[TPSS] Co4Hf3V (space group Im-3m): total magnetic moment per atom = 0.65 μ_B/atom
[DFT-HSE06] BaCrNiAs2 (space group I-4m2), at 8 GPa (remark: doubtful): total magnetic moment per atom = 0.40 μ_B/atom